formula & symmetry & case & experiment & theory & result \\
\hline
tetragonal Ba3Tm2O5Cl2 & I4/mmm & neutral Ba-site vacancy (V_Ba) (12-fold site), 24 atoms/cell & - & HSE & calculated widest DOS gap near the Fermi level EF 4.891 eV; calculated electronic gap between occupied and empty levels 0.000 eV; net spin magnetisation per cell 10 μB; maximum atom-resolved spin moment 1.980 μB \\
monoclinic ordered Sc1.5Al1.5NO3 & C2/m & substitutional Sn on the Sc site (Sn_Sc) (4-fold site), sublattice concentration 1/6 & - & r2SCANh & calculated widest DOS gap near the Fermi level EF 0.780 eV; calculated electronic gap between occupied and empty levels 0.500 eV; net spin magnetisation per cell 0.997 μB; maximum atom-resolved spin moment 0.259 μB \\
hexagonal Ca4OCl6 & P63mc & substitutional N on the O site (N_O), sublattice concentration 1/4 & - & r2SCAN+D3(BJ) & calculated widest DOS gap near the Fermi level EF 4.268 eV; calculated electronic gap between occupied and empty levels 0.000 eV \\
beta-trilithium phosphate & - & substitutional Br on the O site (Br_O) (site 3 of 3), sublattice concentration 1/16 & undoped Li3PO4 (γ, Pnma): band gap 8.0 eV (single crystal) & DFT-LDA & calculated widest DOS gap near the Fermi level EF 2.952 eV; calculated electronic gap between occupied and empty levels 0.383 eV \\